{"formula": "Ti2V2Ir", "sg": "I4/mmm", "xc": "r²SCAN", "volume per atom [A^3/atom]": 14}